With harmonic transition-state theory on rev-vdW-DF2, we obtain for the reaction Rh(EtCp)(cod)* → Rh(cyclo[C(CHCH3)CHCHCHCH])(cod)* + H* on Rh(211) precovered with 7.9 NH per nm² (1.78 nm² cell, cod: 1,5-cyclooctadiene) (remark: this method missed its lab check on clean surfaces' barriers; any barrier to entering the layer is left out; may be too fast, as any rise to the separated fragments isn't counted) a log10 of the reactive uptake coefficient at 300 °C, excluding site blocking by the layer of -3.2. Calculations on Rh migration by the vacancy mechanism in HfN (space group Fm-3m) (on N's site, paired with a vacancy of N) with r2SCAN (remark: not checked against measurements) yield a solute–vacancy binding enthalpy at 0 K (positive when the pair is bound) of 0.01 eV. Calculations on a free-standing 1.84 nm thick (100) film of NbP (space group I41md) (11 atomic layers, 300 K, current along [010]) with PBEsol + non-self-consistent spin-orbit coupling on rescaled r2SCAN geometries (remark: not checked against measurements; functionals differ widely on its moments; very sensitive to the Fermi level) yield a ballistic conductance normalised to width of 4.19 G₀/nm, a ballistic conductance normalised to cross-sectional area of 0.178 ×10¹⁵ S/m², a ballistic conductance per unit area relative to bulk of 3.05 and a conductivity normalised by its bulk value at the same constant τ of 1.67. With rev-vdW-DF2//r2SCAN+rVV10, we obtain for the etch step *OH + *OH → *O + H2O(g) (H2O forming from OH and a neighbouring OH; once the site has reacted with 2 HF) on clean rutile-type GeO2(110) (1.07 nm² cell) (remark: not checked against measurements; other bonds change too; sensitive to the slab's thickness; the initial surface may have a lower form) a reaction energy (to the separated products, at the best site found) of 1.77 eV. With r2SCAN, we obtain for an In atom (bonded to 6 O; 3.56 Å from the defect) at an O vacancy holding one H (charge -1; as H on metal; the missing O was bonded to 4 Zn; nearest metals Zn at 1.8 Å, Zn at 1.8 Å, Zn at 2.0 Å, Zn at 2.1 Å and Zn at 2.9 Å) in amorphous In-Zn oxide (In:Zn = 1:2) (remark: such values missed their lab check, which had only other elements; a learned potential made the glass; it may ionize in a larger cell; metals trap two of the electrons, and in HSE06 such forms are almost never as stable as charge +1) a C_Q(¹¹⁵In) of 221 MHz and an asymmetry parameter η of the electric field gradient tensor of 0.78. Calculations on the elementary step CH3NCCH* → CH2NCCH* + H* on the Al/Cu-terminated θ-CuAl2(101) surface with rev-vdW-DF2 (remark: not checked against measurements) yield a ΔE of reaction with adsorbates at infinite separation of 0.64 eV. With RPBE, we obtain for an individual Ag adatom at the Al(111) B-step with triangular microfacets (remark: the same calculation in r2SCAN+rVV10 missed its lab check on barriers) a hopping activation energy on the upper side of the step, on the terrace of 0.064 eV, a step-edge diffusion barrier (hopping along the step's foot) of 0.367 eV, an E_hop for descent over the step (from the upper edge) of 0.116 eV, an additional step-edge barrier for hopping down, taken as descent saddle energy minus terrace saddle energy of 0.001 eV, an activation energy for step descent via the exchange mechanism, starting at the upper edge of 0.121 eV and an ES barrier for descent by exchange, E_saddle(step) − E_saddle(terrace) of 0.006 eV. Calculations on the ligand transfer O* + POCl3 → O-POCl2* + Cl*, which hands Cl to a top Mo atom (originally bonded to 6 O) on bare α-MoO3(010) (1.29 nm² cell) with r2SCAN+rVV10 (remark: the slab may be too thin) yield a difference in zero-point energy between the transition state and the adsorbed state (TS minus adsorbed) of -0.02 eV, a zero-point energy correction to the transition-state energy, relative to the separated reactants of 0.01 eV, a zero-point energy contribution to the adsorption energy prior to reaction of 0.02 eV and a ΔE_ZPE for the reaction, from isolated reactants to product of 0.03 eV. With r2SCAN molecular dynamics, we obtain for the recoil ejection of HfF from the surface of fluorinated monoclinic HfO2(-111), with 18.3 F per nm² (kick along the outward normal to the group HfF as a whole with ligands that it shared with its neighbours, which has 4 Hf-O, 3 Hf-F and 1 F-Hf bonds to the surface and whose Hf lies 2.72 Å below the highest atom, 1.31 nm² cell at 0 K) (remark: not checked against measurements; may be off, as the trajectory didn't conserve energy well; it probably has to squeeze past another atom; the threshold for a recoil of one of its atoms alone could be quite different) a threshold energy for recoil ejection of Hf in the form of HfF2O of 21.7 eV. Calculations on Rh on Ti's site in rutile TiO2 (space group P42/mnm) (charge 0, spin 1/2, about C2h symmetry, nucleus: Rh with 6 O at 1.95 to 2.00 Å, part of the defect and with the most spin) with r2SCAN on HSE06 geometries (remark: transition-metal guests' couplings missed their lab check; the orbital term is left out, and may be large) yield a ¹⁰³Rh isotropic hyperfine coupling constant A_iso of 37.9 MHz and an anisotropic ¹⁰³Rh hyperfine constant b (A∥ = a + 2b) of 18.1 MHz. With r2SCAN+rVV10, we obtain for polar orthorhombic (Pca21) ZrO2 (clamped to the polar phase's (011) plane at +1% biaxial strain, in its own lowest orientation) (remark: not checked against measurements) a theoretical band gap of 4.4 eV. With r2SCAN+rVV10, we obtain for the band of the antisymmetric deformation of SiH3 bonded to Si (2 modes per cell) at the reacting site after the step Si2H6(g) → SiH3* + SiH3* (at the two atoms of one dimer (bare Si and bare C)) on otherwise H-covered Si(001)-2×1 (2.4 nm² cell) (remark: not checked against measurements; the product may have lower forms) an infrared intensity per cell for polarization perpendicular to the surface of 10 km/mol. Calculations on an O atom (bonded to 3 In and 1 Ga; 2.83 Å from the defect) at interstitial H (charge -1; as a hydroxyl; nearest metals In at 2.6 Å, In at 2.6 Å, Ga at 2.7 Å, In at 2.7 Å and Ga at 3.0 Å) in amorphous In-Ga-Zn oxide (In:Ga:Zn = 3:2:1) with HSE06 on r2SCAN geometries (remark: such values missed their lab check; a learned potential made the glass; it may ionize in a larger cell; metals trap two of the electrons, and in HSE06 such forms are almost never as stable as charge +1) yield a C_Q(¹⁷O) of 2.05 MHz. With r2SCAN, we obtain for the carbon vacancy at the full screw dislocation in C1 Si1 (space group F-43m) (Burgers vector 1/2⟨110⟩, line along ⟨110⟩, core structure: glide set, reconstructed with a double period, one defect per 12.3 Å of line) (remark: not checked against measurements) an ε(+2/+1) − E_VBM,bulk at the core of 0.68 eV, an ε(+1/0) − E_VBM,bulk at the core of 1.05 eV, an ε(0/-1) − E_VBM,bulk at the core of 1.68 eV, a charge transition level ε(+2/+1) in the bulk, relative to the VBM of 1.31 eV and a charge transition level ε(+1/0) in the bulk, relative to the VBM of 1.53 eV. Calculations on a Ga atom (with a share of the trapped electrons; neighbours O at 1.83, 1.90 and 1.90 Å; nearest metal In at 2.59 Å; 2.18 Å from the defect) at an O vacancy (charge 0; the missing O was bonded to 2 In, 1 Ga and 1 Zn; nearest metals In at 1.9 Å, Ga at 2.2 Å, Zn at 2.4 Å, In at 2.8 Å and Ga at 3.5 Å) in amorphous mixed oxide of indium, gallium and zinc in the atomic proportions 2:3:1 with r2SCAN (remark: such values missed their lab check; a learned potential made the glass) yield a quadrupole interaction constant C_Q of the ⁷¹Ga nucleus of -16.1 MHz and an asymmetry parameter η of the electric field gradient tensor of 0.34. Calculations on the reaction Ru(cymene)(chd)* + O* → Ru(cyclo[C(C(CH3)2)CHCHC(CH3)CHCH])(chd)* + OH* on Ru(0001) precovered with 5.0 O per nm² (1.59 nm² cell, chd: 1,3-cyclohexadiene, cymene: p-cymene) with RPBE//rev-vdW-DF2 (remark: the clean surface's cell may differ in width) yield a change in apparent activation energy relative to the clean surface, both measured from the gas phase of 0.98 eV. Calculations on the reaction CoCl2* + NH3(g) → CoCl2(NH3)* at a top Co atom (originally bonded to 5 O) on (100)-oriented CoO with a clean surface (1.42 nm² cell) with rev-vdW-DF2//r2SCAN+rVV10 (remark: not checked against measurements; its electronic state is in doubt) yield a ΔE of ligand uptake of -0.74 eV. Calculations on polar orthorhombic Hf0.5Zr0.5O2 with Sn substituting for 6.25% of the cations ((111) film at +2% biaxial strain, one quasi-random Hf15Zr15Sn2O64 cell, lowest unconstrained path found for polarization reversal in 32 formula units) with r2SCAN (remark: not checked against measurements) yield a ΔEsw (switching barrier) of 38.0 meV per formula unit. Calculations on the reaction Si3H8* → SiH3SiH2SiH2* + H* on Si-terminated tetragonal WSi2(112) precovered with 14.5 Si per nm² (1.24 nm² cell) with RPBE//rev-vdW-DF2 (remark: the surface itself rearranges; an adsorbed state may be short-lived; the barrier may be far too high, as the path may not begin at the reactant's lowest pose; the search may have missed a lower arrangement of the layer) yield an ETS − E(separately adsorbed products) of 1.68 eV. With r2SCAN, we obtain for Zn on V's site in V2N (space group P-31m) (remark: not checked against measurements) a dissolution energy of Zn with elemental bulk Zn and V as reference states of 2.66 eV. With RPBE on r2SCAN geometries, we obtain for vacancy-mediated Bi diffusion in Al3 Sc1 (space group Pm-3m) (on Al's site, paired with a vacancy of Al) (remark: not checked against measurements; activation energies built on it missed their lab check) a migration barrier in all three dimensions of 1.10 eV and a maximum saddle-point energy of the dopant-moving jumps, with the lowest dopant–vacancy pair as zero of 0.68 eV. With r2SCAN with semicore states, we obtain for a Zn atom (bonded to 4 O at 1.88 to 2.14 Å) in amorphous Ga-Zn oxide (Ga:Zn = 2:1) (defect-free, quenched sample 6) (remark: such values missed their lab check; a learned potential made the glass; the sign means little, as η is near 1) a QCC C_Q for Zn-67 of -27.8 MHz. Calculations on the homogeneous gas reaction in which Pt(CH2CHCH2)2 oxidatively adds CH3CH2I to afford Pt(CH2CHCH2)2(C2H5)I with PW6B95-D3(BJ)//ωB97X-D3(BJ) (remark: the same calculation in ωB97M-V missed its lab check on activation energies; backside and radical paths weren't searched) yield a ΔH‡(298 K) relative to separated reactants on the singlet surface of 124.3 kJ mol⁻¹. Calculations on the decomposition of adsorbed Ir(CH2CHCH2)(CO)3 to adsorbed Ir(CH2CHCH2)(CO)2 and CO over the iridium (111) surface with 5.6 preadsorbed CO per square nanometer (1.61 nm² cell) with rev-vdW-DF2 (remark: this method missed its lab check on clean surfaces' barriers; the barrier may be far too high, as the path may not begin at the reactant's lowest pose) yield an ETS relative to the gas-phase reactant of -2.36 eV. Calculations on polar o-HfO2 with 12.5% of the cations replaced by Tm and 3.12% of the O sites left vacant as compensation (stress-free, one quasi-random Hf28Tm4O62 cell, lowest unconstrained path found for polarization reversal in 32 formula units) with r2SCAN+rVV10 (remark: not checked against measurements) yield a ΔEsw (switching barrier) of 34.9 meV per formula unit. Calculations on an O atom (bonded to 3 Ga; 2.36 Å from the defect) at an O vacancy (charge +2; the missing O was bonded to 3 Ga; nearest metals Ga at 2.1 Å, Ga at 2.2 Å, Ga at 3.0 Å, Ga at 3.1 Å and Ga at 3.3 Å) in amorphous Ga2O3 with LAK on r2SCAN geometries (remark: such values missed their lab check; a learned potential made the glass) yield a C_Q(¹⁷O) of 5.30 MHz. With r2SCAN-D4/SMD//B3LYP-D4, we obtain for the aqueous cleavage of the In-As bond of In(OH)2(H2O)-AsH2 (a cluster model of InAs) by HF (no further explicit waters, etchant at 1 mol/L, a path on which the metal first binds the new group) (remark: this method missed its lab check; in ωB97M-V/SMD it lies below a neighboring minimum, so is no barrier from that side; includes the metal's uptake of water; the metal may hold too few waters) a ΔG‡ for In-As bond cleavage via TS3 measured from the separated reactants at 25 °C of 20.1 kJ mol⁻¹. Calculations on In-site Hf near the a-HfO2/a-In3GaZn2O8 interface (1.5 Å into the amorphous In3GaZn2O8 from interface 1, at a site bonded to 5 O, Fermi level at the VBM of amorphous In3GaZn2O8, against hcp Hf and tetragonal In) with r2SCAN (remark: one site in one model; not checked against measurements) yield a defect formation energy in charge state +1 of -6.62 eV. With rev-vdW-DF2//r2SCAN+rVV10, we obtain for GaAs(110) + 22.2 F/nm² (adsorbed on the bare surface) (1.35 nm² cell) (remark: a rebuilt layer, which a real surface needn't reach; r2SCAN+rVV10 missed its lab check on level shifts) a ΔE_vac vs. the unmodified surface (referenced to the potential deep in the slab) of 2.39 eV. Calculations on CH3C(CH3)NCHCHN on the Al-terminated (100) surface of NiAl with r2SCAN+rVV10//rev-vdW-DF2 (remark: the same calculation in rev-vdW-DF2 missed its lab check) yield a formation energy w.r.t. CH4(g) + NH3(g) + H2(g) of 3.78 eV. Calculations on a Zr-for-Al substitution in ordered Ga0.75Al0.25P (space group P-43m) (an ordered alloy) with DD-RSH-CAM (remark: this method missed its lab check) yield a highest stable defect charge state of 1 e and a lowest stable charge state q of -1 e. With r2SCAN ΔSCF on HSE06 geometries, we obtain for an O atom (bonded to 3 Al at 1.71 to 1.86 Å; 5.0 Å from the defect's centre; 5.1 Å into the amorphous Al2O3 from the interface at the Ga face (0001) of Al0.25Ga0.75N) at an O vacancy (charge 0; 3.6 Å into the amorphous Al2O3 from the interface at the Ga face (0001) of Al0.25Ga0.75N) in a stack of Al2O3 on Al0.25Ga0.75N(0001) (remark: atoms' shifts narrowly missed their lab check; one small model of the interface; the glass has partly ordered) a ΔBE (O 1s, same atom, with defect minus without) of -0.02 eV.